Task: estimate the PET-MAD-S 1.6 (machine-learned potential) result for Na<sub>Pb</sub> (next to 3 Se and 3 Te) in Pb<sub>4</sub>SSe<sub>2</sub>Te [R3m, rhombohedral] (on 1 of 16 sublattice sites).
Answer: ΔE<sub>sub</sub> -1.18 eV

Task: estimate the PBEsol result for Zn substituting for Al (site 4 of 5) in Ca2AgAl7 [C222] (1 in 21).
Answer: ΔE<sub>sub</sub> -0.29 eV

Task: estimate the PBEsol result for Al<sub>Ni</sub> in NbNi<sub>2</sub>Zn<sub>3</sub> [P4/mmm, tetragonal] (on 1 of 8 sublattice sites).
Answer: ΔE<sub>sub</sub> 0.21 eV

Q: What does PBEsol give for Hf<sub>Nb</sub> in ZrNbV<sub>2</sub>Ge<sub>2</sub> [P4mm, tetragonal] (on 1 of 4 sublattice sites)?
A: The ΔE<sub>sub</sub> is -0.53 eV.

Task: estimate the PET-OMAD-S (machine-learned potential) result for In<sub>Al</sub> in ZrNbAlC [P6<sub>3</sub>mc, hexagonal] (on 1 of 8 sublattice sites).
Answer: ΔE<sub>sub</sub> 0.11 eV

Task: estimate the HSE06 result for Pt substituting for Pd in SrPdIn [Pnma] (1 in 8) (remark: doubtful: it includes the strain energy of another functional's geometry).
Answer: ΔE<sub>sub</sub> -0.30 eV

Q: What does HSE06 give for Ga<sub>Si</sub> in Co<sub>3</sub>Si [I4/mcm, tetragonal] (on 1 of 8 sublattice sites) (remark: doubtful: it includes the strain energy of another functional's geometry)?
A: The ΔE<sub>sub</sub> is -0.57 eV.

Q: What does r2SCAN+rVV10 give for P substituting for C in Zr4CN3 [P-1] (1 in 4) (remark: doubtful: it includes the strain energy of another functional's geometry)?
A: The ΔE<sub>sub</sub> is 1.35 eV.